Calculations on a 2D form of TaSe$_2$ with DFT (LDA) yield a ΔH$_f$ of -0.7 eV atom⁻¹.
With DFT (LDA), we obtain for TiTaNbSi$_6$ (space group P2) a ΔH$_f$ of -0.6 eV atom⁻¹.
With DFT (LDA), we obtain for Al$_3$B$_3$N$_5$Sb (space group Amm2) (remark: doubtful: it includes the strain energy of another functional's geometry) a ΔH$_f$ of -0.5 eV atom⁻¹.
Calculations on CuZn$_2$O$_3$ (space group Cm) with r2SCAN+rVV10 (remark: doubtful: it includes the strain energy of another functional's geometry) yield a ΔH$_f$ of -1.3 eV atom⁻¹.
With AM05, we obtain for TiVCN (space group P4/mmm) (remark: doubtful: it includes the strain energy of another functional's geometry) a ΔH$_f$ of -1.1 eV atom⁻¹.
With DFT (PBEsol), we obtain for La$_2$MnFeSi$_2$ (space group P$\bar{4}$m2) a ΔH$_f$ of -0.6 eV atom⁻¹.
Calculations on AlBN2 (space group P3m1) with DFT (LDA) (remark: doubtful: it includes the strain energy of another functional's geometry) yield a ΔH$_f$ of -1.3 eV atom⁻¹.
Calculations on ZrSSe (space group P3m1) with PBE+rVV10L (remark: doubtful: it includes the strain energy of another functional's geometry) yield a ΔH$_f$ of -1.5 eV atom⁻¹.
With DFT (PBEsol), we obtain for TiNiSi2 (space group P4/mmm) a ΔH$_f$ of -0.6 eV atom⁻¹.
Calculations on ZrWN2 (space group P-6m2) with rSCAN (remark: doubtful: it includes the strain energy of another functional's geometry) yield a ΔH$_f$ of -0.9 eV atom⁻¹.
With SCAN, we obtain for Zn$_4$HfSnO$_8$ (space group P2/m) (remark: doubtful: it includes the strain energy of another functional's geometry) a ΔH$_f$ of -2.1 eV atom⁻¹.
Calculations on In$_5$P$_4$As (space group I$\bar{4}$) with DFT (PBEsol) yield a ΔH$_f$ of -0.2 eV atom⁻¹.
Calculations on TaW$_2$Mo (space group C2/m) (C2/m-type order, 67% pairs of dissimilar atoms) with DFT (PBEsol) yield a ΔH$_f$ of -0.1 eV atom⁻¹.
Calculations on InBAsBi (space group R3m) with PBE+D3(BJ) yield a ΔH$_f$ of 0.1 eV atom⁻¹.
With DFT (PBEsol), we obtain for MnPtCoNi$_5$ (space group Pmmm) a ΔH$_f$ of 0.0 eV atom⁻¹.
With DFT (r2SCAN), we obtain for In$_3$As$_2$Sb (space group P2/m) a ΔH$_f$ of -0.1 eV atom⁻¹.